DFT results

Task: estimate the G0W0@r2SCAN result for orthorhombic SnCdLi2S4 (space group Pmn2_1).
Answer: one-shot GW lifetime of electrons 15 eV above the bottom of the conduction band 0.75 fs